Calculations on Zn3BeS4 (P-43m, cubic) with r2SCAN+rVV10 yield a density of 3.84 g/cm3, a signed distance to the hull of all other phases (positive above) of 18 meV atom⁻¹ and an E_coh of 3.66 eV/atom.

With r2SCAN+U, we obtain for YCr(BO3)2 (R-3, rhombohedral) a density of 4.21 g/cm3 and a signed distance to the hull of all other phases (positive above) of 14 meV atom⁻¹.

With r2SCAN+rVV10, we obtain for Sr5Bi3 (P6_3/mcm, hexagonal) a density of 5.83 g/cm3, a signed distance to the hull of all other phases (positive above) of -42 meV atom⁻¹, an E_coh of 3.26 eV/atom and a total density of states (TDOS) at EF of 0.05 per eV per atom. In the lab, it shows a density of 5.77 g/cm³ (Mn5Si3 type, X-ray diffraction).

Calculations on Pu2Hg3Bi3 (P-4m2) with r2SCAN meta-GGA yield a density of 13.02 g/cm3, a signed distance to the hull of all other phases (positive above) of 54 meV atom⁻¹, an E_coh of 2.19 eV/atom and a total density of states (TDOS) at EF of 0.98 per eV per atom.

Calculations on MgIn2N2 (R-3m, rhombohedral) with r2SCAN+rVV10 yield a density of 6.50 g/cm3, a signed distance to the hull of all other phases (positive above) of 2 meV atom⁻¹ and an E_coh of 3.73 eV/atom.

Calculations on CdAl4Sb4S (R3m, rhombohedral) with r2SCAN+rVV10 yield a density of 4.33 g/cm3, a signed distance to the hull of all other phases (positive above) of 16 meV atom⁻¹ and an E_coh of 3.42 eV/atom.

Calculations on Mg4HfN4 (P-1) with r2SCAN meta-GGA yield a density of 4.83 g/cm3, a signed distance to the hull of all other phases (positive above) of 113 meV atom⁻¹ and an E_coh of 4.74 eV/atom.

Calculations on MgAg3In3 (R-3, rhombohedral) with r2SCAN meta-GGA yield a density of 7.40 g/cm3, a signed distance to the hull of all other phases (positive above) of 26 meV atom⁻¹, an E_coh of 2.59 eV/atom and a total density of states (TDOS) at EF of 0.24 per eV per atom.

With r2SCAN+U, we obtain for Bi16CdNi7O48 (C2/m) a density of 8.37 g/cm3, a signed distance to the hull of all other phases (positive above) of 19 meV atom⁻¹ and a total density of states (TDOS) at EF of 0.03 per eV per atom.

Calculations on Zr3ON (C2/m, monoclinic) with r2SCAN meta-GGA yield a density of 6.98 g/cm3, an E_coh of 6.81 eV/atom and a total density of states (TDOS) at EF of 0.428 per eV per atom.

Calculations on Hg8Zn7NiO16 (R-3m, rhombohedral) with r2SCANh yield a density of 9.26 g/cm3 and a signed distance to the hull of all other phases (positive above) of 62 meV atom⁻¹.

With r2SCAN+rVV10, we obtain for Ba3CaTi4O12 (I4mm, tetragonal) a density of 5.53 g/cm3, a signed distance to the hull of all other phases (positive above) of 25 meV atom⁻¹ and an E_coh of 6.61 eV/atom.